double perovskite NbGaCa2O6, neutral oxygen vacancy by DFT-r2SCAN → change in net magnetic moment per vacancy 0.00 Bohr magnetons